When the exchange reaction SiBr4(g) + SiH(CH3)3(g) → SiHBr3(g) + SiBr(CH3)3(g) is calculated with ωB97M-V//ωB97X-D3(BJ) (remark: not checked against measurements), the heat of reaction ΔH at 298 K is -32.0 kJ/mol, the reaction Gibbs free energy (T = 100 °C, p = 1 bar) is -38.0 kJ/mol, the reaction Gibbs free energy (T = 200 °C, p = 1 bar) is -39.9 kJ/mol, the reaction Gibbs free energy (T = 300 °C, p = 1 bar) is -42.0 kJ/mol and the reaction Gibbs free energy (T = 400 °C, p = 1 bar) is -44.0 kJ/mol. When the gas-phase conversion of AlH(CH3)2 to AlH(CH3S)(CH3) via protonolysis by CH3SH with release of CH4 is calculated with r²SCAN-D4//ωB97X-D3(BJ), the heat of reaction ΔH at 298 K is -118.4 kJ/mol. When the gas-phase protolysis GeH4 + H2O2 → GeH3OOH + H2 is calculated with r²SCAN-D4//ωB97X-D3(BJ), the heat of reaction ΔH at 298 K is -18.2 kJ/mol. We ran PW6B95-D3(BJ)//ωB97X-D3(BJ) on the gas-phase protonolysis of CpTa(CO)4 by PH3, giving Ta(PH2)(CO)4 and CpH (remark: the same calculation in ωB97M-V missed its lab check on transition metals' reaction enthalpies) and found that its heat of reaction ΔH at 298 K is 233.0 kJ/mol. We ran ωB97M-V//ωB97X-D3(BJ) on gas-phase ligand exchange between SiH2(CH3)(N(CH3)2) and Al(CH3)3 to give SiH(CH3)2(N(CH3)2) and AlH(CH3)2 (remark: not checked against measurements) and found that its heat of reaction ΔH at 298 K is -4.1 kJ/mol, its reaction Gibbs free energy (T = 100 °C, p = 1 bar) is -6.0 kJ/mol, its reaction Gibbs free energy (T = 200 °C, p = 1 bar) is -7.0 kJ/mol, its reaction Gibbs free energy (T = 300 °C, p = 1 bar) is -8.0 kJ/mol and its reaction Gibbs free energy (T = 400 °C, p = 1 bar) is -9.1 kJ/mol. When the gas-phase oxidative addition Ir(MeCp) + H2S → IrH(MeCp)(SH) is calculated with PBE0-D3(BJ)//ωB97X-D3(BJ) (remark: the same calculation in ωB97M-V missed its lab check on transition metals' reaction enthalpies; strong spin-orbit coupling is left out), the heat of reaction ΔH at 298 K is -370.3 kJ/mol. We ran PW6B95-D3(BJ)//ωB97X-D3(BJ) on the bimolecular gas-phase insertion step SiHCl + Al(CH3)2Cl → Al(SiHCl2)(CH3)2 and found that its heat of reaction ΔH at 298 K is -116.5 kJ/mol. When the homogeneous gas reaction in which Ru(CH2CHCH2)2 oxidatively adds SiH2Cl2 to afford Ru(CH2CHCH2)2(SiH2Cl)Cl is calculated with r²SCAN-D4//ωB97X-D3(BJ) (remark: the same calculation in ωB97M-V missed its lab check on transition metals' reaction enthalpies; a species has a lower, rearranged form), the heat of reaction ΔH at 298 K is -122.5 kJ/mol. When the gas-phase conversion of InFI2 to InI3 via protonolysis by HI with release of HF is calculated with PBE0-D3(BJ)//ωB97X-D3(BJ), the heat of reaction ΔH at 298 K is -87.9 kJ/mol. When the gas-phase conversion of Al(C2H5)2(NH2) to Al(C2H5)(NH2)2 via protonolysis by NH3 with release of C2H6 is calculated with ωB97M-V//ωB97X-D3(BJ), the heat of reaction ΔH at 298 K is -98.0 kJ/mol, the reaction Gibbs free energy (T = 100 °C, p = 1 bar) is -102.2 kJ/mol, the reaction Gibbs free energy (T = 200 °C, p = 1 bar) is -103.9 kJ/mol, the reaction Gibbs free energy (T = 300 °C, p = 1 bar) is -105.6 kJ/mol and the reaction Gibbs free energy (T = 400 °C, p = 1 bar) is -107.4 kJ/mol. When the gas-phase protolysis SiH(N(CH3)2)3 + CH3OH → SiH(N(CH3)2)2(OCH3) + HN(CH3)2 is calculated with ωB97M-V//ωB97X-D3(BJ), the heat of reaction ΔH at 298 K is -46.8 kJ/mol, the reaction Gibbs free energy (T = 100 °C, p = 1 bar) is -51.3 kJ/mol, the reaction Gibbs free energy (T = 200 °C, p = 1 bar) is -52.6 kJ/mol, the reaction Gibbs free energy (T = 300 °C, p = 1 bar) is -53.8 kJ/mol and the reaction Gibbs free energy (T = 400 °C, p = 1 bar) is -55.0 kJ/mol. When the gas-phase ligand exchange Ir(CH2CHCHCH2)Cp + AlCl3 → Ir(CH2CHCHCH2)Cl + AlCpCl2 is calculated with PW6B95-D3(BJ)//ωB97X-D3(BJ) (remark: not checked against measurements), the heat of reaction ΔH at 298 K is 149.7 kJ/mol.